Calculations on cesium silver cerium chloride (CsAg2CeCl6) (R-3, rhombohedral) with hybrid DFT (HSE06) yield a calculated E_g of 4.52 eV.

With DFT (r2SCAN), we obtain for the Ca-Mg-Zn compound CaMg5Zn2 (Immm, orthorhombic) (remark: metallic, and in good metals electrons carry most of the heat) a Pugh ratio (K/G) of 1.61, a longitudinal sound velocity v_L of 5.19 km s⁻¹, a S-wave velocity V_S of 3.02 km s⁻¹, a mean acoustic wave velocity of 3.36 km s⁻¹, a Debye temperature of 355 K and an amorphous limit of the lattice thermal conductivity of 0.79 W m⁻¹ K⁻¹.

With DFT (r2SCAN), we obtain for copper nickel sulfide (CuNi2S3) (Fdd2, orthorhombic) an average volume per atom of 16.6 A^3/atom.

With DFT (r2SCAN), we obtain for MoFe14Ge (Cmmm) an EFG tensor eigenvalue V_zz for Mo of 6.98 ×10²¹ V/m², a Mo quadrupolar asymmetry parameter η_Q of 0.27, a size of the Mo NMR quadrupolar coupling C_Q of 3.71 MHz, a highest Mo NQR frequency of 1.10 MHz, an EFG tensor eigenvalue V_zz for Ge of -2.99 ×10²¹ V/m² and a Ge quadrupolar asymmetry parameter η_Q of 1.

Calculations on calcium niobium nitride (Ca5NbN5) (Pbcm, orthorhombic) with DFT (r2SCAN) yield an EFG tensor eigenvalue V_zz for Nb of -7.10 ×10²¹ V/m², a Nb quadrupolar asymmetry parameter η_Q of 0.20, a size of the Nb NMR quadrupolar coupling C_Q of 55.0 MHz and a highest Nb NQR frequency of 9.13 MHz.

Calculations on TlCdTeBr (P3m1) with r2SCAN+rVV10 yield an E_hull of 70 meV atom⁻¹, a cohesive energy per atom of 2.58 eV atom⁻¹, a density of 6.12 g/cm3 and a ΔH_f (incl. SOC) of -0.623 eV atom⁻¹.

Calculations on Mg2ScNbN4 (P2/m) with DFT (r2SCAN) yield a NN Nb–N separation of 2.09 Å, a NN Mg–N separation of 2.20 Å and a NN Sc–N separation of 2.20 Å.

With DFT (r2SCAN), we obtain for the Sc-Ni-Ga compound Sc2Ni2Ga (C2/c, monoclinic) a second-order elastic constant C46 of 4.0 GPa.